DFT results

## Au₂InGa₂, (0001)-cut slab, slab thickness of about 13 Å, indexed in the ordered cell, Ga atoms nearest the surface replaced with Al
DFT (PBEsol) results
work function φ: 4.17 eV

## Bi₄SSe₅, Pb-for-Bi substitution (Pb_Bi) (site 2 of 4) in a sheet, 1/8 substitution
DFT (PBEsol) results
remark: doubtful
work function φ: 5.82 eV

## MnCoGe in P63/mmc, (11-20) surface, 8.0 Å film
DFT (PBEsol) results
work function φ: 4.77 eV

## ReCoP in Pnma, (010) surface, 7.6 Å film
DFT (PBE) results
work function φ: 5.04 eV